Calculations on a vacancy–Zr defect pair (VSi–ZrSi) in low quartz (silicon(IV) oxide) (charge -1, spin 1/2, about C1 symmetry, nucleus: O with 2 Si at 1.61 to 1.62 Å, 2.72 Å from the atom with the most spin) with PBEsol on HSE06 geometries yield an isotropic hyperfine parameter a for ¹⁷O of -5.20 MHz, an anisotropic ¹⁷O hyperfine coupling constant b (A∥ = a + 2b) of -2.56 MHz, an oxygen-17 quadrupole coupling constant (QCC) of -5.35 MHz and a N↑ − N↓ in the atom's Voronoi cell of 0.014 electrons. Calculations on Mn at the Hf position (MnHf) in baddeleyite-type hafnium(IV) oxide (charge +1, spin 2, about C1 symmetry, nucleus: O with 3 Hf at 2.05 to 2.14 Å, 5.19 Å from the atom with the most spin) with PBEsol on HSE06 geometries (remark: the ground state is unsure) yield an isotropic hyperfine parameter a for ¹⁷O of -2.01 MHz, an anisotropic ¹⁷O hyperfine coupling constant b (A∥ = a + 2b) of -4.43 MHz and a N↑ − N↓ in the atom's Voronoi cell of 0.114 electrons.